formula  system  functional  remark  result
amorphous In-Ga mixed oxide with a molar In-to-Ga ratio of 3:1  H atom (neighbours Ga at 1.73 Å (which has 4 O), In at 2.25 Å (5 O); nearest O at 2.45 and 2.58 Å) at interstitial H (charge -1; as H on metal; nearest metals Ga at 1.7 Å, In at 2.3 Å, Ga at 2.9 Å, Ga at 3.2 Å and In at 3.3 Å)  HSE06 on r²SCAN geometries  such values missed their lab check, which had only other elements; a learned potential made the glass; usually not the lowest form at this charge  ²H NMR quadrupolar coupling parameter C_Q 0.055 MHz; quadrupole asymmetry parameter η 0.09
freestanding HfO₂ membrane with (001) faces and 6 cation layers, derived from the polar oIII polymorph (Pca2_1)  c as the polar axis, per 1×2 cell of area 52 Å²: 1 Ba replacing Hf in the innermost layers, 1 O missing, negative surface decorated with 2 H⁺ and positive surface with as many OH⁻  r²SCAN+rVV10  not checked against measurements; the doped film is only metastable; includes a lasting rearrangement of the host  dopant-induced mean bond-vector change of cation layer 1 (layers counted from the polarization's positive face) 0.06 angstrom; dopant-induced mean bond-vector change of cation layer 2 (layers counted from the polarization's positive face) 0.08 angstrom; dopant-induced mean bond-vector change of cation layer 3 (layers counted from the polarization's positive face) 0.29 angstrom; dopant-induced mean bond-vector change of cation layer 4 (layers counted from the polarization's positive face) 0.51 angstrom; dopant-induced mean bond-vector change of cation layer 5 (layers counted from the polarization's positive face) 0.43 angstrom; dopant-induced mean bond-vector change of cation layer 6 (layers counted from the polarization's positive face) 0.30 angstrom